{"compound": "hafnium zirconate (HfZrO4)", "space_group": "Pc, No. 7", "system": "C–Sc defect pair (CO–ScHf), polar orthorhombic phase, Hf and Zr in alternate (001) planes, charge -1, on the O site with 2 Hf at 2.04 to 2.13 Å and 1 Zr at 2.17 Å, atom: C with 1 O at 1.53 Å, 2 Zr at 2.17 to 2.55 Å, 1 Hf at 2.19 Å and 1 Sc at 2.20 Å, part of the defect", "method": "r²SCAN", "Bader charge of C (ground state) [e]": -0.97}
{"compound": "reaction N2H4* → 2 NH2* on Rh(211) precovered with 1.7 hfac per nm²", "system": "1.78 nm² cell, hfac: hexafluoroacetylacetonate", "method": "r²SCAN+rVV10//rev-vdW-DF2", "remark": "the same calculation in rev-vdW-DF2 missed its lab check on clean surfaces' barriers; the layer has a lower arrangement that the search missed; the search may have missed a lower arrangement of the layer; the slab's lower magnetic state isn't used", "reverse activation barrier from the separately adsorbed products [eV]": 2.42}
{"compound": "cubic yttrium(III) oxide", "system": "Al–N defect pair (AlY–NO), charge +4, C1 symmetry, local vibrational mode: the 2nd highest of 6, an asymmetric O-N-O stretch", "method": "r²SCAN", "remark": "its lab check passed, but had no case like this", "harmonic wavenumber [cm-1]": 946, "harmonic wavenumber (¹⁵N in place of ¹⁴N at the defect's N) [cm-1]": 927}
{"compound": "hydroxylated α-Al2O3(0001) surface with 15.3 bridging OH groups per nm²", "system": "band of the O-H stretch of weakly hydrogen-bonded OH bonded to two Al (3 modes per cell) at the reacting site after the step O-H* + HfI4 → O-HfI3* + HI, simulation cell of 1.4 nm²", "method": "r²SCAN+rVV10", "remark": "such values missed their lab check in r2SCAN+rVV10; the product may have lower forms; rough for a hydrogen-bonded group", "anharmonic wavenumber (Morse estimate) [cm-1]": 3544}
{"compound": "HfSiO4", "space_group": "I41/amd", "system": "Si on Hf's site next to a vacancy of O, charge -1, spin 1/2, about C1 symmetry, nucleus: O with 1 Si at 1.61 Å and 1 Hf at 2.02 Å, 2.54 Å from the atom with the most spin", "method": "r²SCAN on HSE06 geometries", "quadrupole coupling eQVzz/h of ¹⁷O [MHz]": -3.13, "net spin on the atom (in its Voronoi cell) [electrons]": 0.039}
{"compound": "ZnEt2 adsorbate on clean GaSb(110)", "system": "coverage 0.63 × 10¹⁴ cm⁻², molecular state", "method": "r²SCAN+rVV10", "remark": "at best metastable, as a reacted form is lower in r2SCAN+rVV10", "net Bader charge on the adsorbate [e]": -0.02, "vacuum level shift on adsorption [eV]": -0.29}
{"compound": "the transition state of the gas-phase addition MoOCl3 + SiH2Cl2 → Mo(SiH2ClO)Cl4", "system": "doublet path", "method": "ωB97X-D3(BJ)", "Si-Cl distance (breaking bond) [Å]": 2.33, "Si-Cl Mayer bond order (breaking bond)": 0.64, "Mo-Cl distance (forming bond) [Å]": 2.51, "Mo-Cl Mayer bond order (forming bond)": 0.56, "Si-O distance (forming bond) [Å]": 1.91, "Si-O Mayer bond order (forming bond)": 0.57}
{"compound": "Ag in place of one Ti atom 0.6 Å below the Si/Ti-terminated C54-TiSi2(131) surface", "system": "axes a < b < c", "method": "rev-vdW-DF2", "remark": "this method missed its lab check on pure metals", "substitution energy (Ag taken from solid Ag, Ti returned to solid Ti) [eV]": 2.15, "segregation energy (from the like site 4.6 Å deep, negative if this site is favored) [eV]": -0.86}